compound; symmetry; experimental value; method; calculated band gap [eV]
K4PbO4; P-1, #2; -; HSE06; 3.23
FeSeS; Pmn21; -; HSE06; 1.87
CaNiSi; Pnma; -; PBE; 0.00
LiAgPdI6; C2/c, #15; -; HSE06; 0.53
Rb3LiSb4O12; R3, #146; -; r²SCAN; 2.24
Cs2Ga2Sn3O10; C2/m, #12; -; r²SCAN; 2.90
CuMnFeTe3; Cc; -; r²SCAN; 0.41
SrAlSnH; P63mc; -; HSE06; 0.64
CsLuCdS3; R3m; -; HSE06; 3.26
NaMn3O6H2; C2/m, #12; -; r²SCAN; 1.49
AgZn2InS4; Pmn2_1, #31; Ag0.5In0.5ZnS2 (alloy): optical gap 1.95 eV (solid solution of ZnS and AgInS2); HSE06; 2.27
Ba2AsCl; Pnma, #62; -; HSE06; 1.67
ZnCo2Mn2S5; P3m1, #156; -; r²SCAN+rVV10; 0.79
barium hexafluoroplumbate (BaPbF6); R-3m, #166; -; DD-r²SCANH with spin-orbit coupling; 8.07
Rb3Au3Sb2; R-3m, #166; -; r²SCAN; 1.41
radium iodide (RaI2); Pnma, #62; -; HSE06; 4.40